SiH₃SiHSiH₃ on the N(CH₃)₂-modified TaSi₂(101̄2) slab (silicon termination, initial N(CH₃)₂ surface density 3.9 per nm²) (A = 1.53 nm²) was studied in RPBE//rev-vdW-DF2 (remark: the same calculation in rev-vdW-DF2 missed its lab check on clean surfaces; the layer rearranges into a higher form than its reference, and a lower one may exist; an adsorbed state may be short-lived), where its ΔE_form (ref. SiH₄(g) and H₂(g)) equals 1.23 eV.
Within hybrid DFT (HSE06), Fe_i near the SiO₂/Si(001) interface in model 2 (1.5 Å into the Si from interface 1, bonded to 4 O at charge +2, bonded to 6 Si at charge -2, Fermi level at the VBM of Si, against bcc Fe) (remark: one site in one model; includes a wider rearrangement of the stack; a hybrid's energy for a metal is a doubtful reference; not checked against measurements) is found to have an E_form(q = -1) of 3.89 eV.
Within DFT (PBEsol), SiC in P63mc (wurtzite structure, in tension along [10-10], other stresses relaxed) is found to have a true stress at 15% elongation of 51.9 GPa, a true stress at 17.5% elongation of 54.6 GPa, a true stress at 18.6% elongation of 54.6 GPa, a true stress at 20% elongation of 54.4 GPa and a true stress at 22.5% elongation of 49.5 GPa.
Within r2SCAN on HSE06 geometries, Ca at the Ga position adjacent to Zn at the Ga position in β-gallium(III) oxide in C2/m, No. 12 (charge -1, spin 1/2, on the Ga site with 4 O at a mean 1.84 Å and the Ga site with 6 O at a mean 2.00 Å, about C1 symmetry, nucleus: O with 3 Ga at 1.87 to 2.00 Å, 2.5 Å from the atom with the most spin) is found to have an eQV_zz/h at the ¹⁷O nucleus of 2.90 MHz and a Voronoi spin population of the atom of 0.155 electrons.